| Formula | System | Method | Remark | Lower-bound estimate of the decadic logarithm of the uptake-rate ratio of oxidised Cu to Si3N4 at 550 °C | Upper limit of lg(R_Cu,ox/R_Si3N4) at T = 550 °C |
|---|---|---|---|---|---|
| Cu2O(100) with 5.6 bridging OH per nm² (a model of copper's native oxide) versus amorphous Si3N4 with 4.3 NH2 and 4.3 NH per nm² | initial uptake of MoF6 with no inhibitor, p_precursor = 10 Pa | transition-state theory on optB88-vdW//r2SCAN+rVV10 (no better than guessing on published processes) | r2SCAN+rVV10 missed its lab check on sticking probabilities; first steps on ideal surfaces, not a film's selectivity; one patch of a glass that a learned potential made; the limits are for a further step that takes 1 s or no time; the slab has a lower form; this approach missed its lab check on selectivity | 1.4 | 2.4 |